Simulation summary

formula & functional & remark & result \\
\hline
(Al$_{2}$O$_{3}$)$_{0.429}$(BaO)$_{0.571}$ glass & r2SCAN+rVV10 & a learned potential made the glass; this method failed its lab check; its conductivities tend to be low & AF thermal conductivity at 100 K 0.348 W m⁻¹ K⁻¹; AF thermal conductivity at 150 K 0.467 W m⁻¹ K⁻¹; AF thermal conductivity at 200 K 0.548 W m⁻¹ K⁻¹; AF thermal conductivity at 250 K 0.606 W m⁻¹ K⁻¹; AF thermal conductivity at 400 K 0.700 W m⁻¹ K⁻¹; AF thermal conductivity at 500 K 0.730 W m⁻¹ K⁻¹ \\
Si$_{44}$Te$_{56}$ glass & r2SCAN+rVV10 & a learned potential made the glass; its conductivities tend to be high & Cahill-Pohl lower limit to the thermal conductivity at room temperature 0.30 W m⁻¹ K⁻¹; κ$_{min}$ (Cahill-Pohl, high-T limit) 0.30 W m⁻¹ K⁻¹; longitudinal acoustic (LA) sound velocity v$_{LA}$ 2.64 km/s; transverse sound velocity 1.49 km/s \\
Si$_{41}$N$_{21}$H$_{38}$ glass (at.%, ρ = 2.170 g/cm³) & r2SCAN+rVV10 & a learned potential made the glass; this method failed its lab check; its conductivities tend to be low & k$_{AF}$ (T = 300 K) 0.639 W m⁻¹ K⁻¹; 300 K thermal diffusivity 0.339 mm²/s \\
amorphous Si64Ba36 oxide & r2SCAN+rVV10 & a learned potential made the glass & harmonic specific heat at 100 K 0.220 J/(g K); harmonic specific heat at 150 K 0.306 J/(g K); harmonic specific heat at 200 K 0.373 J/(g K); harmonic specific heat at 250 K 0.428 J/(g K); harmonic specific heat at room temperature 0.472 J/(g K); harmonic specific heat at 400 K 0.539 J/(g K) \\